DFT results

When Co8Ga [I4/mmm] is calculated with MACE-MPA-0 (machine-learned potential), the enthalpy of formation is 0.0 eV per atom.